- tetratantalum hafnium pentacarbide (HfTa4C5) (C2/m), neutral N at an interstitial site (N_i), 30-atom cell: PBEsol density of states within about 0.4 eV of the Fermi level 0.269 states/eV per atom
- In3As2Sb (I-4m2), neutral As interstitial, 30-atom cell: PBEsol largest shift of a host atom 0.945 Å
- Fe-Ru compound Fe7Ru (P-6m2), Mo atom occupying a Fe lattice site (MoFe) (site 3 of 3), 1 in 21: r2SCAN (remark: doubtful) density of states within about 0.4 eV of the Fermi level 1.170 states/eV per atom
- MnFePtNi (R3m), (11-20) surface, 5.3 Å film: PBEsol (remark: not the ground state) calculated band gap 0.0 eV